Relaxed structures from a DFT study of interstitial Zn at the P core of the 30° Shockley partial in AlP (F-43m)

They can include metastable forms and reference structures, such as a clean host or a free molecule. Learned potentials proposed many of the starting structures, and made any amorphous part.

The defect in the dipole's cell (Al288P288Zn, charge +2), relaxed in r2SCAN:
577
Lattice="20.7067 -18.9869 0.9243 19.6401 18.9869 -0.847 0 0 15.4947" pbc="T T T"
P 12.066 9.078 -0.361
Al 14.318 9.861 -0.251
Al 27.743 9.894 -0.305
P 16.599 5.921 -0.197
P 23.322 5.92 -0.164
Al 18.84 6.705 -0.164
Al 25.545 6.719 -0.217
P 18.817 9.076 -0.183
P 25.522 9.085 -0.226
Al 21.055 9.865 -0.177
P 14.343 12.242 -0.233
Al 16.595 13.024 -0.159
Al 23.296 13.029 -0.176
P 21.161 2.756 -0.082
Al 16.664 3.552 -0.127
Al 23.382 3.553 -0.103
P 21.062 12.237 -0.148
P 16.656 15.4 -0.08
P 23.337 15.404 -0.106
Al 18.91 16.203 -0.054
Al 21.284 0.389 0.04
P 12.372 -0.398 0.134
Al 14.608 0.406 0.054
Al 25.946 -2.772 0.233
Al 12.513 -2.781 0.267
P 28.294 -6.713 0.375
Al 10.322 -5.968 0.445
P 10.291 -3.587 0.444
P 30.556 -3.482 0.375
Zn 9.451 -0.707 0.389
Al 30.537 -5.891 0.464
P 8.092 -6.733 0.57
Al 5.924 -2.779 0.683
Al 32.829 -2.76 0.772
P 6.072 -0.395 0.805
Al 3.86 0.41 0.897
P 39.782 -0.407 1.012
P 33.029 -0.383 1.12
Al 37.572 0.401 1.061
P 4.095 2.775 1.15
Al 6.363 3.552 1.215
P 6.42 5.925 1.318
Al 33.342 3.642 1.401
P 33.358 5.992 1.445
Al 8.682 6.677 1.498
P 11.02 2.722 1.628
P 31.105 2.937 1.596
Al 28.879 6.775 1.599
P 28.87 9.13 1.613
Al 10.94 9.885 1.554
Al 13.268 3.548 1.733
P 13.214 5.918 1.653
P 26.672 5.939 1.713
Al 15.463 6.705 1.727
P 15.448 9.08 1.698
Al 24.4 9.862 1.72
P 17.798 2.76 1.829
P 24.507 2.759 1.839
Al 20.032 3.548 1.844
Al 26.712 3.573 1.775
P 19.966 5.916 1.78
Al 22.198 6.705 1.772
P 22.171 9.074 1.757
Al 17.694 9.864 1.751
P 17.71 12.239 1.779
P 24.394 12.229 1.751
Al 19.952 13.029 1.797
P 29.049 -0.411 1.949
P 20.006 15.404 1.874
Al 22.248 16.21 1.855
P 15.712 -0.398 2.01
P 22.429 -0.408 1.98
Al 17.939 0.395 1.974
Al 24.642 0.393 1.959
Al 31.106 0.651 1.973
P 18.089 -16.215 2.11
Al 20.329 -15.414 2.079
P 20.332 -3.56 2.106
Al 15.843 -2.766 2.126
Al 22.563 -2.776 2.114
P 20.392 -13.043 2.16
Al 22.634 -12.253 2.171
Al 15.951 -12.224 2.215
P 15.947 -9.862 2.242
P 22.657 -9.88 2.2
Al 18.18 -9.08 2.2
Al 24.902 -9.099 2.245
P 18.156 -6.712 2.185
P 24.895 -6.723 2.22
Al 20.39 -5.929 2.172
P 13.618 -3.56 2.209
P 27.101 -3.559 2.204
Al 11.371 0.433 2.162
Al 13.673 -5.931 2.257
Al 27.138 -5.939 2.289
Al 29.343 -2.765 2.255
P 29.408 -9.917 2.382
Al 11.463 -9.081 2.356
P 11.442 -6.713 2.377
P 31.666 -6.706 2.429
Al 6.978 -5.976 2.532
Al 9.217 -2.903 2.493
Al 33.927 -5.952 2.619
P 6.986 -3.614 2.6
P 9.279 -0.554 2.618
P 33.98 -3.57 2.695
Al 36.254 -2.793 2.788
P 2.766 -0.399 2.837
Al 7.163 0.429 2.79
Al 0.546 0.403 2.893
P 36.457 -0.42 2.98
Al 34.269 0.397 3.044
P 7.505 2.759 3.164
P 34.405 2.771 3.298
Al 32.243 6.767 3.397
Al 9.801 3.465 3.494
Al 29.995 3.706 3.547
P 9.812 5.859 3.469
P 29.996 6.041 3.529
P 12.064 9.076 3.514
Al 12.059 6.686 3.568
P 25.524 9.083 3.647
Al 14.315 9.862 3.625
Al 27.749 9.881 3.57
P 14.337 12.244 3.643
P 14.42 2.752 3.702
P 27.837 2.776 3.707
Al 16.663 3.55 3.749
P 16.597 5.918 3.678
P 23.325 5.919 3.708
Al 18.839 6.704 3.71
Al 25.547 6.719 3.655
P 18.816 9.075 3.69
Al 21.053 9.864 3.697
P 21.061 12.236 3.727
Al 16.59 13.023 3.717
Al 23.294 13.029 3.702
P 21.165 2.756 3.789
Al 23.384 3.552 3.769
P 16.643 15.4 3.8
P 23.336 15.403 3.775
Al 18.896 16.203 3.82
P 19.091 -0.402 3.909
P 25.741 -0.414 3.926
Al 21.307 0.39 3.904
Al 27.93 0.404 3.876
P 21.431 -16.212 4.008
Al 23.682 -15.416 4.019
Al 19.205 -2.769 4.031
Al 14.628 0.395 3.965
Al 16.995 -15.409 4.062
P 17.045 -13.039 4.137
P 23.75 -13.044 4.108
Al 19.281 -12.246 4.103
P 19.293 -9.876 4.133
Al 21.532 -9.09 4.134
P 21.516 -6.718 4.116
Al 17.035 -5.929 4.121
Al 23.756 -5.939 4.143
P 16.98 -3.561 4.056
P 23.703 -3.567 4.071
Al 25.937 -2.779 4.11
P 12.419 -0.421 4.109
Al 26.001 -12.262 4.174
P 26.032 -9.883 4.194
Al 14.83 -9.083 4.187
P 14.807 -6.72 4.175
P 28.294 -6.71 4.248
P 30.565 -3.483 4.246
Al 12.526 -2.792 4.169
P 12.599 -9.869 4.263
Al 28.283 -9.102 4.296
Al 30.539 -5.893 4.337
P 8.101 -6.746 4.449
Al 10.334 -5.98 4.356
P 10.324 -3.614 4.417
Al 5.928 -2.787 4.572
Al 32.85 -2.781 4.628
P 6.101 -0.409 4.725
Al 3.881 0.408 4.797
P 39.749 -0.406 4.884
Al 37.541 0.403 4.947
P 33.137 -0.419 4.971
Al 31.079 0.652 4.958
P 4.094 2.775 5.031
Al 6.359 3.558 5.099
P 6.418 5.929 5.197
Al 33.353 3.639 5.254
P 33.361 5.988 5.313
P 31.126 2.92 5.447
Al 8.678 6.684 5.371
Al 10.939 9.888 5.428
P 10.982 2.671 5.502
P 13.201 5.892 5.526
Al 28.876 6.768 5.488
P 28.872 9.118 5.493
Al 13.245 3.512 5.605
Al 26.707 3.571 5.635
P 26.669 5.935 5.587
Al 15.453 6.692 5.6
Al 22.2 6.705 5.644
P 15.442 9.068 5.571
P 22.17 9.072 5.63
Al 17.689 9.856 5.624
Al 24.4 9.857 5.594
P 24.392 12.222 5.625
P 17.812 2.762 5.7
P 24.503 2.757 5.712
Al 20.041 3.551 5.716
P 19.97 5.918 5.652
P 17.705 12.23 5.651
Al 19.946 13.024 5.669
P 19.992 15.398 5.744
Al 22.227 16.208 5.725
P 29.15 -0.374 5.807
Al 17.996 0.399 5.841
Al 24.629 0.391 5.849
P 15.798 -0.411 5.868
P 22.42 -0.41 5.863
P 18.079 -16.213 5.987
Al 20.32 -15.411 5.954
P 20.387 -13.04 6.033
Al 22.63 -12.248 6.045
Al 20.389 -5.93 6.046
P 20.332 -3.561 5.981
Al 15.879 -2.779 5.997
Al 22.562 -2.777 5.99
Al 15.952 -12.225 6.086
P 15.947 -9.864 6.116
P 22.655 -9.875 6.074
Al 18.18 -9.081 6.074
Al 24.902 -9.095 6.122
P 18.156 -6.713 6.06
P 24.898 -6.717 6.094
Al 13.697 -5.961 6.126
P 13.67 -3.595 6.072
P 27.115 -3.547 6.075
Al 29.358 -2.739 6.12
Al 11.246 0.359 6.057
Al 11.48 -9.137 6.222
P 11.485 -6.792 6.231
Al 27.143 -5.93 6.163
P 29.406 -9.913 6.256
P 31.664 -6.703 6.304
Al 6.979 -5.991 6.406
Al 9.205 -2.909 6.413
Al 33.922 -5.946 6.498
P 6.977 -3.631 6.486
P 33.966 -3.56 6.583
Al 36.238 -2.782 6.666
P 2.72 -0.401 6.692
Al 7.102 0.414 6.738
Al 0.518 0.408 6.751
P 36.396 -0.404 6.868
Al 34.199 0.443 6.958
P 7.497 2.751 7.045
P 9.202 -0.593 7.08
P 34.39 2.8 7.181
P 9.809 5.862 7.338
Al 32.245 6.747 7.276
Al 9.799 3.47 7.364
Al 29.992 3.64 7.407
P 30.007 5.991 7.4
Al 12.058 6.686 7.437
P 12.063 9.075 7.385
Al 27.743 9.871 7.443
P 16.601 5.921 7.549
Al 25.544 6.711 7.531
P 25.52 9.074 7.521
Al 14.315 9.859 7.496
P 14.338 12.239 7.513
P 14.436 2.753 7.565
P 27.821 2.785 7.577
Al 16.673 3.555 7.616
Al 23.385 3.552 7.645
P 23.322 5.917 7.583
Al 18.841 6.705 7.582
P 18.814 9.074 7.564
Al 21.051 9.86 7.57
P 21.052 12.23 7.6
Al 16.589 13.021 7.587
Al 23.284 13.019 7.572
P 23.303 15.389 7.645
Al 27.983 0.433 7.714
P 21.167 2.756 7.665
P 16.643 15.397 7.666
Al 18.892 16.203 7.692
P 19.093 -0.402 7.801
P 25.784 -0.404 7.789
Al 14.709 0.4 7.785
Al 21.306 0.39 7.789
P 21.424 -16.208 7.881
Al 16.988 -15.403 7.94
Al 23.674 -15.409 7.894
P 16.99 -3.565 7.941
P 23.708 -3.562 7.945
Al 19.211 -2.77 7.912
P 12.546 -0.455 7.859
P 17.041 -13.034 8.013
P 23.746 -13.038 7.981
Al 19.279 -12.243 7.978
P 19.292 -9.872 8.009
Al 21.532 -9.087 8.009
P 21.517 -6.715 7.991
Al 17.039 -5.933 8.001
Al 23.757 -5.935 8.017
Al 12.569 -2.829 8.014
Al 25.944 -2.773 7.98
Al 26 -12.264 8.053
P 26.031 -9.885 8.07
Al 14.83 -9.093 8.066
P 14.813 -6.729 8.06
P 28.292 -6.709 8.123
P 30.555 -3.481 8.122
P 12.601 -9.888 8.151
Al 28.281 -9.101 8.171
Al 10.367 -6.093 8.19
Al 30.536 -5.889 8.212
P 10.41 -3.769 8.196
P 8.105 -6.763 8.319
Al 5.882 -2.796 8.433
Al 32.829 -2.758 8.518
P 5.916 -0.415 8.58
Al 3.757 0.43 8.669
P 39.751 -0.407 8.753
Al 37.549 0.404 8.804
P 33.03 -0.381 8.867
P 4.079 2.784 8.907
Al 6.361 3.542 8.98
P 6.417 5.917 9.076
Al 33.341 3.641 9.153
P 33.358 5.989 9.203
Al 8.678 6.679 9.245
P 11.034 2.71 9.347
P 31.105 2.936 9.346
Al 28.878 6.762 9.348
Al 10.939 9.885 9.3
P 9.252 -0.603 9.368
P 13.216 5.915 9.395
P 15.446 9.078 9.445
P 28.874 9.113 9.362
Al 13.275 3.543 9.466
Al 26.711 3.568 9.524
P 19.969 5.918 9.526
P 26.671 5.932 9.462
Al 15.464 6.704 9.472
Al 22.2 6.706 9.519
P 22.172 9.073 9.503
Al 17.691 9.861 9.498
Al 24.402 9.861 9.465
P 17.702 12.235 9.526
P 24.398 12.227 9.492
Al 19.943 13.024 9.544
P 17.808 2.762 9.574
P 24.507 2.757 9.588
Al 20.038 3.551 9.59
P 19.983 15.397 9.62
Al 22.217 16.204 9.599
P 22.431 -0.408 9.738
P 29.048 -0.411 9.697
Al 11.369 0.378 9.7
Al 17.978 0.398 9.727
Al 24.643 0.391 9.712
Al 31.106 0.649 9.722
Al 20.317 -15.408 9.827
P 15.771 -0.405 9.755
P 18.078 -16.213 9.859
P 20.385 -13.038 9.908
Al 22.628 -12.248 9.92
P 22.653 -9.876 9.949
P 18.157 -6.713 9.941
Al 20.391 -5.929 9.924
P 20.335 -3.559 9.862
Al 15.876 -2.773 9.873
Al 22.565 -2.775 9.866
Al 15.95 -12.225 9.967
P 15.946 -9.863 9.998
Al 18.18 -9.08 9.952
Al 24.899 -9.097 9.996
P 24.893 -6.721 9.969
Al 13.695 -5.958 10.004
Al 27.137 -5.938 10.038
P 13.667 -3.591 9.956
P 27.1 -3.558 9.952
Al 9.234 -2.916 10.036
Al 29.342 -2.765 10.004
P 29.406 -9.916 10.129
Al 11.481 -9.138 10.109
P 11.484 -6.793 10.125
P 31.665 -6.706 10.176
Al 6.985 -5.977 10.266
P 6.999 -3.613 10.322
Al 33.925 -5.952 10.367
P 33.977 -3.57 10.443
Al 7.222 0.377 10.395
Al 36.25 -2.792 10.538
P 2.677 -0.406 10.584
Al 0.485 0.411 10.644
P 36.453 -0.42 10.733
Al 34.266 0.396 10.797
P 7.547 2.703 10.898
P 34.402 2.77 11.051
Al 9.83 3.464 11.218
P 9.819 5.857 11.206
Al 32.244 6.767 11.16
Al 29.996 3.705 11.298
P 29.997 6.041 11.282
Al 12.065 6.689 11.308
P 12.065 9.078 11.259
Al 27.748 9.88 11.312
P 14.426 2.759 11.439
P 16.6 5.92 11.423
Al 25.547 6.718 11.402
P 18.817 9.075 11.437
P 25.524 9.082 11.393
Al 14.316 9.863 11.371
Al 21.054 9.863 11.443
P 14.336 12.245 11.391
Al 23.292 13.027 11.44
P 21.164 2.756 11.539
P 27.837 2.776 11.457
Al 16.667 3.551 11.491
Al 23.383 3.552 11.518
P 23.325 5.919 11.456
Al 18.841 6.705 11.456
P 21.06 12.235 11.47
Al 16.589 13.023 11.466
P 23.33 15.4 11.505
Al 14.613 0.399 11.648
Al 27.931 0.404 11.627
P 16.641 15.399 11.55
Al 18.893 16.202 11.573
P 12.4 -0.427 11.696
P 19.085 -0.401 11.68
P 25.742 -0.413 11.678
Al 21.304 0.39 11.663
P 21.417 -16.207 11.756
Al 16.991 -15.408 11.814
Al 23.669 -15.407 11.77
P 16.981 -3.558 11.822
P 23.703 -3.566 11.823
Al 19.206 -2.768 11.789
P 17.043 -13.038 11.889
P 23.745 -13.037 11.857
Al 25.999 -12.264 11.926
Al 19.279 -12.245 11.855
P 19.292 -9.874 11.886
P 26.032 -9.884 11.943
Al 14.83 -9.081 11.946
Al 21.531 -9.089 11.884
P 14.807 -6.717 11.943
P 21.515 -6.717 11.868
Al 17.036 -5.926 11.878
Al 23.755 -5.938 11.893
Al 12.529 -2.795 11.867
Al 25.938 -2.779 11.86
P 12.6 -9.869 12.041
Al 28.283 -9.104 12.045
P 28.294 -6.711 11.997
Al 10.338 -5.995 12.038
P 10.33 -3.631 11.996
P 30.565 -3.484 11.994
Al 30.539 -5.893 12.085
P 8.101 -6.747 12.186
Al 5.917 -2.782 12.283
P 6.055 -0.4 12.347
Al 32.85 -2.782 12.378
Al 3.849 0.412 12.484
P 33.138 -0.42 12.724
P 39.739 -0.408 12.652
Al 37.535 0.402 12.706
Al 31.082 0.652 12.71
P 4.101 2.773 12.765
Al 6.38 3.53 12.825
P 6.425 5.908 12.935
Al 33.353 3.641 13.009
P 33.361 5.991 13.073
Al 8.684 6.673 13.114
P 11.024 2.726 13.23
P 31.127 2.921 13.198
Al 28.876 6.779 13.236
P 28.87 9.133 13.242
Al 10.94 9.885 13.175
Al 13.271 3.547 13.345
P 13.215 5.918 13.27
P 26.67 5.941 13.335
Al 15.464 6.705 13.346
P 15.449 9.079 13.318
Al 24.399 9.859 13.339
P 17.8 2.761 13.449
Al 26.707 3.576 13.384
P 19.967 5.916 13.4
Al 22.198 6.704 13.392
P 22.17 9.072 13.377
Al 17.695 9.862 13.371
P 17.712 12.236 13.398
P 24.39 12.225 13.366
Al 19.953 13.028 13.416
P 24.503 2.759 13.461
Al 20.033 3.548 13.464
P 20.008 15.402 13.49
Al 22.247 16.21 13.466
P 15.713 -0.397 13.616
P 22.418 -0.409 13.618
P 29.152 -0.374 13.556
Al 11.302 0.402 13.602
Al 17.94 0.396 13.593
Al 24.628 0.393 13.6
P 18.077 -16.214 13.737
Al 20.317 -15.41 13.705
P 20.33 -3.56 13.737
Al 15.847 -2.764 13.744
Al 22.561 -2.776 13.742
P 9.164 -0.569 13.666
P 20.387 -13.04 13.783
Al 15.952 -12.223 13.84
Al 22.629 -12.247 13.796
P 22.656 -9.875 13.823
Al 18.18 -9.079 13.827
P 18.155 -6.711 13.816
P 24.9 -6.717 13.842
Al 20.389 -5.929 13.798
P 13.624 -3.56 13.822
P 27.116 -3.548 13.824
P 15.946 -9.86 13.873
Al 24.902 -9.094 13.869
Al 13.676 -5.931 13.877
Al 27.144 -5.931 13.911
Al 9.19 -2.917 13.931
Al 29.359 -2.739 13.868
P 29.409 -9.921 14.002
Al 11.466 -9.086 13.98
P 11.447 -6.72 13.987
P 31.665 -6.705 14.052
Al 6.973 -5.981 14.138
Al 33.923 -5.946 14.246
P 6.972 -3.62 14.199
P 33.968 -3.561 14.332
Al 7.122 0.425 14.323
Al 36.241 -2.783 14.418
P 2.763 -0.4 14.432
Al 0.549 0.404 14.503
P 36.4 -0.406 14.628
Al 34.203 0.44 14.711
P 7.52 2.738 14.782
P 34.393 2.797 14.93
Al 32.239 6.772 15.025
Al 9.817 3.465 15.102
P 9.816 5.858 15.087
P 30.006 6 15.148
Al 29.993 3.648 15.155
Al 12.063 6.689 15.185
P 14.419 2.762 15.319
P 27.822 2.789 15.324
P 19.061 -0.401 15.545
P 25.787 -0.403 15.536
Al 27.985 0.437 15.461
P 21.434 -16.211 15.624
Al 23.685 -15.415 15.633
Al 16.991 -15.406 15.69
P 23.752 -13.044 15.726
Al 19.281 -12.245 15.728
P 21.52 -6.717 15.739
Al 17.026 -5.924 15.748
P 16.964 -3.554 15.688
P 23.71 -3.562 15.693
Al 19.193 -2.768 15.659
P 17.045 -13.036 15.762
Al 26.005 -12.269 15.789
P 19.296 -9.874 15.757
P 26.034 -9.888 15.812
Al 14.822 -9.075 15.815
Al 21.534 -9.088 15.757
P 14.793 -6.708 15.809
Al 23.759 -5.935 15.765
P 12.588 -9.855 15.902
Al 28.284 -9.106 15.917
